Simulation summary

We ran rev-vdW-DF2 on the reaction Ir(CH3C(O)CHC(CH2)O)(acac)2* → Ir(acac)2* + CH3C(O)CHC(CH2)O* on Al/Ir-terminated IrAl(110) (acac: acetylacetonate) (remark: this method missed its lab check; the barrier may be far too high, as the path may not begin at the reactant's lowest pose; only an estimate, as no saddle converged) and found that its activation barrier from the adsorbed reactant is 0.50 eV.

We ran r²SCAN on a vacant O site in ZrSiO$_{4}$ (space group I4$_{1}$/amd) (q = +2) (remark: such values missed their lab check, which had only other elements) and found that its initial-state Zr 3d binding-energy shift from the perfect crystal (one atom 2.3 Å from the defect's centre) is 0.76 eV and its initial-state Zr 3d binding-energy shift from the perfect crystal (one atom 2.4 Å from the defect's centre) is 0.76 eV.

When the (3 2 $\bar{3}$)-oriented surface of MoSi$_{2}$ (C11b structure, unreconstructed, vicinal to (110)) is calculated with GGA-PBEsol (remark: not checked against measurements), the surface energy is 2.68 J/m2.

We ran transition-state theory on optB88-vdW//r²SCAN+rVV10 on the reaction O-H* + Ru(tmm)(CO)3 → O-Ru(CO)3(tmm·H)* (Ru(tmm)(CO)3 = tricarbonyl(trimethylenemethane)ruthenium) at a full inhibitor layer of bis(dimethylamino)dimethylsilane (bound by SiMe2(NMe2)2 + H* → SiC4H12N* + C2H7N; 1.8 per nm²), less one molecule per cell, on amorphous Al$_{2}$O$_{3}$ surface with an OH density of 7.2 nm⁻² (1.11 nm² supercell, gas pressure 10 Pa) (remark: not checked against measurements; no saddle was found; one patch of a glass that a learned potential made; the product can fall back, so it assumes a further step that takes 1 s; the products lie above the transition state; the slab has a lower form; with estimated vibrations) and found that its log10 of the net rate per site in s⁻¹, ignoring competing reactions (150 °C) is -12.0, its log10 of the net rate per site in s⁻¹, ignoring competing reactions (250 °C) is -12.4 and its log10 of the net rate per site in s⁻¹, ignoring competing reactions (350 °C) is -12.7.